Computed values

[rev-vdW-DF2] Ga5In3S3Se5 in P3m1, (0001) biaxial strain, ε_∥ = +1.5%, ε_⊥ = 0: theoretical bandgap energy = 0.37 eV
[DFT (PBEsol)] Li8Pb in I4/mmm: theoretical bandgap energy = 0.00 eV